Simulation summary

## Y8P3Te4S (R-3m)
r²SCAN+rVV10 results
bulk modulus K: 79 GPa

## Rb5Li6B11O22 (C2, no. 5)
HSE06 results
computed electronic band gap: 6.09 eV

## KNpVBr6 (P-31c, no. 163)
HSE06 results
computed electronic band gap: 3.75 eV

## Y3Zn2Si3 (Cmcm)
r²SCAN results
absorption cross section per unit volume of a small sphere in water from 400 to 700 nm: 15 μm²/μm³
absorption cross section per unit volume of a small sphere in water from 700 to 1350 nm: 7.6 μm²/μm³

## Ti5Ir4Zn (P4/mmm, no. 123)
r²SCAN results
EFG Vzz (Zn): 0.96 ×10²¹ V/m²
EFG asymmetry parameter η at the Zn site: 0.00
absolute value of eQV_zz/h at the zinc nucleus: 2.84 MHz
max. NQR freq. (Zn): 0.853 MHz

## Ba3Y2TcO9 (P-3m1, no. 164)
r²SCAN results
resistivity × MFP, worst axis: 955 ×10⁻¹⁶ Ω m²
spin polarization P of the electric current: 100 %

## Zn4V2O9 (P-3c1)
r²SCAN results
B/G: 3.32
longitudinal acoustic velocity: 6.60 km s⁻¹
transverse acoustic velocity: 3.06 km s⁻¹
average sound speed v_avg: 3.44 km s⁻¹
T_Debye: 475 K
minimum lattice thermal conductivity: 1.5 W/mK

## Cu3PSe4 (I-42m)
r²SCAN results
computed logarithmic volume derivative of the minimum direct bandgap: -3.24 eV
K: 72.3 GPa

## AgMgPO4 (I-4, no. 82)
r²SCAN results
bulk modulus K: 74 GPa

## Nb4V2Mo3 (P-3m1, no. 164)
r²SCAN results
remark: metallic, and in good metals electrons carry most of the heat
electron thermal conductivity ke at 300 K (WF law): 44 W/mK
B/G: 3.03
longitudinal acoustic velocity: 5.59 km s⁻¹
transverse acoustic velocity: 2.68 km s⁻¹
average sound speed v_avg: 3.01 km s⁻¹
T_Debye: 354 K
minimum lattice thermal conductivity: 0.95 W/mK

## Mg2V2O7 (C2/m)
r²SCAN results
B/G: 2.52
longitudinal acoustic velocity: 7.27 km s⁻¹
transverse acoustic velocity: 3.70 km s⁻¹
average sound speed v_avg: 4.15 km s⁻¹
T_Debye: 539 K
minimum lattice thermal conductivity: 1.6 W/mK

## Zr3RuZn2 (P4/mmm, no. 123)
r²SCAN results
bulk modulus K: 135 GPa

## C12H32Se2Si4 (P-1)
r²SCAN+rVV10 results
average QTAIM charge of Si: 2.17 e
average QTAIM charge of C: -0.82 e
average QTAIM charge of H: 0.03 e
average QTAIM charge of Se: 0.16 e

## MgAg2Au8 (C2/m, no. 12)
r²SCAN results
elastic modulus c11: 174 GPa
elastic modulus c12: 124 GPa
elastic modulus c13: 104 GPa
elastic modulus c22: 161 GPa
elastic modulus c23: 122 GPa
elastic modulus c33: 177 GPa

## Na2BaCuV2O8 (C2/c)
r²SCAN+U results
average QTAIM charge of Na: 0.89 e
average QTAIM charge of Ba: 1.64 e
average QTAIM charge of Cu: 1.29 e
average QTAIM charge of V: 2.24 e
average QTAIM charge of O: -1.15 e

## Mn2Co2NiPtGa2 (P-4m2)
r²SCAN results
interband ε2 at 0.5 eV: 21
interband ε2 at 0.75 eV: 10
interband ε2 at 1 eV: 7.6
interband ε2 at 1.25 eV: 8.1
interband ε2 at 1.5 eV: 9.8
interband ε2 at 2 eV: 20

## Ni6Zn5Ga (P2/m, no. 10)
r²SCAN results
average QTAIM charge of Ni: -0.25 e
average QTAIM charge of Zn: 0.24 e
average QTAIM charge of Ga: 0.30 e

## RbTlTe2Se4 (I-42m, no. 121)
r²SCAN+rVV10 results
computed electronic band gap Eg with SOC included: 0.00 eV

## CaGaSi (P6_3/mmc, no. 194)
r²SCAN results
EFG Vzz (Ga): 3.26 ×10²¹ V/m²
EFG asymmetry parameter η at the Ga site: 0.00
absolute value of eQV_zz/h at the gallium nucleus: 13.5 MHz
max. NQR freq. (Ga): 6.73 MHz
EFG Vzz (Si): -0.84 ×10²¹ V/m²
EFG asymmetry parameter η at the Si site: 0.00

## YMn2Al9 (P6/mmm, no. 191)
r²SCAN results
magnetic moment on the yttrium atom: 0.17 Bohr magnetons

## Tl3RhO6 (R-3, no. 148)
r²SCAN results
optical reflectivity R at 450 nm: 27 %
optical reflectivity R at 550 nm: 32 %
optical reflectivity R at 633 nm: 32 %
optical reflectivity R at 650 nm: 32 %

## Sr3Ta6Si4O26 (P-62m)
r²SCAN results
average atomic basin volume of strontium from Bader analysis: 17.4 Å3
average atomic basin volume of tantalum from Bader analysis: 8.9 Å3
average atomic basin volume of silicon from Bader analysis: 2.8 Å3
average atomic basin volume of oxygen from Bader analysis: 15.3 Å3

## VCr2Pd9 (P4/mmm, no. 123)
r²SCAN results
shortest Pd–Pd bond length: 2.72 Å
shortest V–Pd bond length: 2.72 Å
shortest Cr–Pd bond length: 2.74 Å

## Li4ZnN3H3 (Imm2)
r²SCAN results
valence-band separation Ev1 − Ev2: 0.24 eV

## YbPtSi (Pnma)
r²SCAN results
absorption cross section per unit volume of a small sphere in water from 400 to 700 nm: 21 μm²/μm³
absorption cross section per unit volume of a small sphere in water from 700 to 1350 nm: 6.6 μm²/μm³

## Ba2Ir2In (C2/c)
r²SCAN results
ħω_p: 2.59 eV
RMS Fermi velocity: 3.74 ×10⁵ m/s
ρ0 × λ: 30.4 ×10⁻¹⁶ Ω m²
smallest principal plasma frequency: 1.89 eV
maximum plasma energy ħω_p: 3.32 eV
product of bulk resistivity and mean free path (ρ0λ) along the optimal axis: 20.2 ×10⁻¹⁶ Ω m²

## Sr2Zn3Ga5 (P-4m2, no. 115)
r²SCAN results
bulk modulus K: 58 GPa

## YCdInS4 (Imma, no. 74)
r²SCAN results
electron m* (∥ b): 0.18 m₀
me*[001]: 0.22 m₀
electron m* (∥ a): 0.22 m₀

## SrCo(AsO4)(OH) (P2_12_12_1, no. 19)
r²SCAN+U results
V/N: 11.8 A^3/atom

## HfTiCAs (P-6m2, no. 187)
r²SCAN results
position of the reflectivity dip: 570 nm
R at the reflectance dip: 41 %

## Cu5Zn4Te3O18 (C2/c, no. 15)
HSE06 results
computed electronic band gap: 2.78 eV

## CoRuGaSi (F-43m)
r²SCAN results
CIELAB lightness L*: 74
a* (CIELAB colour): 1
b* (CIELAB color): 0.00
C* value in CIELAB color space: 1